First-principles data

Task: estimate the PBEsol on HSE06 geometries result for the mean line of the regular Si atoms inside the 4H-SiC in a stack of SiO2 on 4H-SiC(0001) and (000-1) (model 3) (remark: one small model of the interface; the frozen core made Si's shifts 12% too large in test molecules).
Answer: standard deviation of the initial-state Si 2p core-level shift across atoms 0.11 eV

Q: What does PBEsol on HSE06 geometries give for the mean line of the regular Si atoms inside the amorphous SiO2 in a stack of SiO2 on unstrained Si0.25Ge0.75(001) (remark: one small model of the interface; the alloy is an ordered stand-in; the frozen core made Si's shifts 12% too large in test molecules)?
A: The standard deviation of the initial-state Si 2p core-level shift across atoms is 0.21 eV.